Calculated properties

DFT (LDA) run on CdGaBiTe₂Se₂ [C2, No. 5] (remark: doubtful: it includes the strain energy of another functional's geometry) finished: energy of mixing from CdBi2Te2Se2 and CdGa2Te2Se2 in the C2 structure = 101.7 meV/atom